Computed values

| crystal | case | theory | remark | result |
|---|---|---|---|---|
| silicon oxidation by aqueous HOCl in the cluster approximation (Si-Si bond of Si(SiH3)F2-SiH3) | 3 additional explicit water molecules, 1 M etchant, stepwise oxidation | ωB97M-V/C-PCM//B3LYP-D4 | this method missed its lab check; the change with temperature is unreliable | log10 of the Eyring rate constant per bond (s⁻¹) at 80 °C and 1 M etchant -0.2 |
| CH3NH2* dissociation to CH3NH* + H* on the RhAl(110) surface exposing both Al and Rh | - | harmonic transition-state theory on optB88-vdW//rev-vdW-DF2 | the same calculation in rev-vdW-DF2 missed its lab check on barriers | decadic logarithm of the forward rate coefficient in s⁻¹ at 200 °C 3.4; decadic logarithm of the forward rate coefficient in s⁻¹ at 300 °C 5.1; decadic logarithm of the forward rate coefficient in s⁻¹ at 400 °C 6.2; log10 of the backward rate constant in site⁻¹ s⁻¹ at 300 °C and unit coverages 4.2; log10 of the reactive sticking probability at 300 °C -2.4 |
| silicon-I | defect pair of substitutional zinc and substitutional boron (Zn_Si–B_Si), charge 0, spin 1/2, about Cs symmetry, nucleus: Si with 3 Si at 2.32 to 2.36 Å and 1 Zn at 2.42 Å, with the most spin, mean of 2 alike | HSE06 | the ground state is unsure; probably depends on the cell's size; the isotropic part lacks core polarization | smallest-magnitude principal value of the ²⁹Si hyperfine tensor -29.7 MHz; intermediate-magnitude principal value of the ²⁹Si hyperfine tensor -30.8 MHz; ²⁹Si A-tensor eigenvalue of greatest magnitude -98.8 MHz |
| Pca2_1 ZrO2 (100) slab in vacuum (8 cation layers) | polar axis ∥ c, adsorbate-free | r²SCAN+rVV10 | not checked against measurements | average Bader charge on the cations of cation plane 1, counting inwards from the surface (mean of the two sides) 2.60 e; average Bader charge on the cations of cation plane 2, counting inwards from the surface (mean of the two sides) 2.67 e; average Bader charge on the cations of cation plane 3, counting inwards from the surface (mean of the two sides) 2.68 e; average Bader charge on the cations of cation plane 4, counting inwards from the surface (mean of the two sides) 2.68 e |
| β-Si3N4(0001) with 6.0 NH2 and 6.0 NH per nm², after replacing 4.0 NH2 per nm² by F | 1.50 nm² cell | HSE06//r²SCAN+rVV10 | - | highest occupied state of the slab's upper half relative to the vacuum level -6.16 eV; local LUMO energy in the slab's upper half (vacuum level as zero) -0.69 eV |
| gas-phase dissociation ZnCl2(NHMe2) → ZnCl2 + HNMe2 | - | ωB97M-V//ωB97X-D3(BJ) | not checked against measurements | BDE at 0 K 1.05 eV |
| YF3(010) | reaction Y* + 3 F* + 3 Al(CH3)3(g) → Y vacancy + Y(CH3)3(g) + 3 AlF(CH3)2(g) at a top Y atom (originally bonded to 8 F), 1.66 nm² cell | rev-vdW-DF2//r²SCAN+rVV10 | r2SCAN+rVV10 missed its lab check on which materials etch | overall reaction energy per removed atom 7.41 eV |
| MoHCp2 adsorbed on Si-terminated tetragonal MoSi2(112) | - | rev-vdW-DF2 | - | sum of net atomic Bader charges over the adsorbate -1.20 e; change in work function due to adsorption of one adsorbate per 1.65 nm² -0.37 eV; top harmonic vibrational frequency of the adsorbed species 3152 cm^-1 |